In3GaTe2Se2 (space group P3m1, #156) by HSE => computed smallest direct gap 0.879 eV
zinc-blende AlAs (space group F-43m) by GGA-PBE => computed smallest direct gap 1.763 eV; vs observed: smallest direct gap 3.0 eV (zincblende)
aluminium oxide (space group Pnnm, #58), 4 GPa by GW (G₀W₀@PBEsol) => computed smallest direct gap 6.218 eV; vs observed: Al2O3 (sapphire, R-3c) at ambient pressure: band gap 9.0 eV
Sr2BiTaO6 (space group R-3), +2% biaxial strain in the (0001) plane by HSE => computed smallest direct gap 3.311 eV
TiPb2S6 (space group P-3m1, #164), +1.5% equibiaxial strain in (0001) by PBE+D3(BJ) (remark: doubtful: the gap is so narrow that the bands may be crossed or inverted) => computed smallest direct gap 0.218 eV
Zr2Co2PSb (space group R3m, #160) by GW (G₀W₀@PBE) => computed smallest direct gap 1.358 eV
BaTiO3 (space group Amm2) by GW (G₀W₀@PBE) => computed smallest direct gap 4.586 eV; vs observed: BaTiO3 (P4mm): smallest direct gap 3.05 eV (298 K, optical absorption)
In2GaAlO6 (space group R3, #146), 2.5 GPa by PBE0 => computed smallest direct gap 4.391 eV